First-principles data

PBEsol gives a neutral Zn-on-Te antisite (site 1 of 3) in MgZn5S3Te3 (P3m1) (36-atom cell, from the pure elements) a formation energy of 3.3 eV.
PET-OMat-S+D3(BJ) (machine-learned potential) gives a neutral phosphorus interstitial (P$_{\mathrm{i}}$) in Ga$_{6}$Al$_{2}$P$_{5}$As$_{3}$ (Pm, no. 6) (32-atom cell, from the pure elements) a formation energy of 2.8 eV.
PET-MAD-S 1.6 (machine-learned potential) gives a neutral Ru vacancy (next to 6 Al and 2 Ti) in TiRu6Al5 (I4/mmm) (24-atom cell, from the pure elements) a formation energy of 1.7 eV.
r2SCAN+D4 gives a neutral phosphorus vacancy (V$_{\mathrm{P}}$) in InGa$_{3}$PAs$_{3}$ (Pmm2, no. 25) (32-atom cell, from the pure elements) a formation energy of 3.0 eV.
r2SCAN+SOC predicts that a neutral carbon vacancy (V$_{\mathrm{C}}$) (site 1 of 2) in Zr$_{4}$AlC$_{3}$ (P6$_{3}$/mmc, no. 194) (48-atom cell, from the pure elements) has a formation energy of 2.0 eV.
r2SCAN+rVV10 predicts that a neutral Ti vacancy (14-fold site) in Ti4N (Cmmm) (30-atom cell, Ti-rich) has a formation energy of 3.5 eV.
r2SCAN gives neutral antisite palladium on the zinc sublattice (Pd$_{\mathrm{Zn}}$) (next to 2 Pd and 10 Zn) in PdZn$_{7}$ (Fm$\bar{3}$m, no. 225) (32-atom cell, Pd-rich) (remark: doubtful) a formation energy of -1.6 eV.
SOGGA gives neutral antisite phosphorus on the arsenic sublattice (P$_{\mathrm{As}}$) in B$_{6}$P$_{2}$AsSb$_{3}$ (P3m1, no. 156) (48-atom cell, from the pure elements) (remark: doubtful: it includes the strain energy of another functional's geometry) a formation energy of -0.5 eV.
PET-OMat-S (machine-learned potential) predicts that neutral antisite chromium on the nickel sublattice (Cr$_{\mathrm{Ni}}$) in BaCrNiAs$_{2}$ (I$\bar{4}$m2, no. 119) (25-atom cell, from the pure elements) has a formation energy of 0.8 eV.
r2SCAN predicts that a neutral gold vacancy (V$_{\mathrm{Au}}$) in Y$_{4}$Rh$_{3}$Au (P4/mmm, no. 123) (32-atom cell, from the pure elements) has a formation energy of 1.9 eV.
r2SCAN gives a neutral germanium vacancy (V$_{\mathrm{Ge}}$) (next to 1 Si and 3 Sn) in ordered Sn$_{0.2}$Ge$_{0.6}$Si$_{0.2}$ (P1, no. 1) (30-atom cell, from the pure elements) a formation energy of 1.5 eV.
HSE06 predicts that a neutral phosphorus interstitial (P$_{\mathrm{i}}$) in Ba$_{2}$P$_{7}$Br (P2$_{1}$/m, no. 11) (40-atom cell, from the pure elements) (remark: doubtful: it includes the strain energy of another functional's geometry) has a formation energy of 2.1 eV.
LDA gives a neutral O vacancy (site 4 of 4) in Mg4SnSiO8 (P3m1) (42-atom cell, from the pure elements) (remark: doubtful: it includes the strain energy of another functional's geometry) a formation energy of 3.6 eV.
r2SCAN gives a neutral nitrogen vacancy (V$_{\mathrm{N}}$) (site 8 of 8) in In$_{6}$GaAlN$_{8}$ (Pm, no. 6) (32-atom cell, from the pure elements) a formation energy of 1.8 eV.
r2SCAN+rVV10 gives a neutral lanthanum vacancy (V$_{\mathrm{La}}$) in BaLa$_{2}$RuO$_{6}$ (R$\bar{3}$, no. 148) (40-atom cell, from the pure elements) (remark: doubtful: it includes the strain energy of another functional's geometry) a formation energy of 6.1 eV.
PBEsol predicts that neutral antisite niobium on the aluminum sublattice (Nb$_{\mathrm{Al}}$) in Nb$_{4}$Mn$_{5}$Al (P4/mmm, no. 123) (40-atom cell, from the pure elements) has a formation energy of -0.1 eV.
r2SCAN gives a neutral oxygen vacancy (V$_{\mathrm{O}}$) (site 7 of 7) in Na$_{2}$S$_{2}$O$_{7}$ (P$\bar{1}$, no. 2) (44-atom cell, from the pure elements) a formation energy of 2.5 eV.
optPBE-vdW gives a neutral sulfur vacancy (V$_{\mathrm{S}}$) (next to 1 Ta and 2 W) in a sheet of TaW$_{2}$SnS$_{8}$ (36-atom cell, from the pure elements) (remark: doubtful: it includes the strain energy of another functional's geometry) a formation energy of 2.8 eV.
BEEF-vdW gives a neutral molybdenum vacancy (V$_{\mathrm{Mo}}$) (site 1 of 3) in Mo$_{3}$MnGa$_{2}$C$_{2}$ (P3m1, no. 156) (32-atom cell, from the pure elements) (remark: doubtful: it includes the strain energy of another functional's geometry) a formation energy of 1.5 eV.
SG4 predicts that the neutral boron interstitial (B$_{\mathrm{i}}$) in Ca$_{3}$Mg$_{2}$Ag (C2/m, no. 12) (36-atom cell, from the pure elements) (remark: doubtful: it includes the strain energy of another functional's geometry) has a formation energy of 1.4 eV.
PBEsol predicts that neutral antisite aluminum on the tantalum sublattice (Al$_{\mathrm{Ta}}$) (next to 3 Al, 3 Fe, 9 Mn and 1 Ta) in Ta$_{3}$Mn$_{7}$FeAl (P3m1, no. 156) (36-atom cell, from the pure elements) has a formation energy of 0.6 eV.
HSE06 gives a neutral indium vacancy (V$_{\mathrm{In}}$) (site 4 of 4) in In$_{4}$N$_{3}$P (P3m1, no. 156) (32-atom cell, from the pure elements) (remark: doubtful: it includes the strain energy of another functional's geometry) a formation energy of 5.4 eV.
LDA gives neutral antisite titanium on the antimony sublattice (Ti$_{\mathrm{Sb}}$) in Ti$_{4}$N$_{2}$PSb (P$\bar{6}$m2, no. 187) (32-atom cell, from the pure elements) (remark: doubtful: it includes the strain energy of another functional's geometry) a formation energy of 0.9 eV.
PET-MAD-S 1.6+D3(BJ) (machine-learned potential) predicts that a neutral lead vacancy (V$_{\mathrm{Pb}}$) in ScPb$_{2}$BiO$_{6}$ (P2$_{1}$/c, no. 14) (40-atom cell, from the pure elements) has a formation energy of 4.3 eV.
r2SCAN predicts that a neutral Se interstitial in Li4SSe (P4/mmm) (48-atom cell, from the pure elements) has a formation energy of 1.9 eV.
r2SCAN gives a neutral tin interstitial (Sn$_{\mathrm{i}}$) in V$_{2}$SnO$_{6}$ (P$\bar{3}$1m, no. 162) (27-atom cell, from the pure elements) (remark: doubtful) a formation energy of 4.9 eV.
TPSS predicts that a neutral oxygen vacancy (V$_{\mathrm{O}}$) in YbBi$_{2}$O$_{4}$Cl (P4/mmm, no. 123) (32-atom cell, from the pure elements) (remark: doubtful: it includes the strain energy of another functional's geometry) has a formation energy of -0.4 eV.
r2SCAN+D3(BJ)-ATM predicts that a neutral aluminum vacancy (V$_{\mathrm{Al}}$) (site 1 of 3) in Sc$_{4}$Al$_{3}$N$_{7}$ (Cm, no. 8) (42-atom cell, from the pure elements) has a formation energy of 8.4 eV.
r2SCAN gives neutral antisite gallium on the antimony sublattice (Ga$_{\mathrm{Sb}}$) (site 3 of 5) in ordered Ga$_{0.625}$Al$_{0.375}$Sb (Amm2, no. 38) (32-atom cell, from the pure elements) a formation energy of 1.9 eV.
PBEsol gives a neutral arsenic vacancy (V$_{\mathrm{As}}$) (site 1 of 2) in La$_{4}$BiAs$_{2}$Te (P2/m, no. 10) (32-atom cell, from the pure elements) a formation energy of 4.0 eV.
rVV10 gives a neutral F vacancy (next to 1 Au) in CuAuF5 (C2/c) (28-atom cell, from the pure elements) a formation energy of 2.2 eV.
PBEsol gives a neutral C-on-N antisite (site 1 of 2) in Hf5ZrC4N2 (P3m1) (48-atom cell, from the pure elements) a formation energy of 1.9 eV.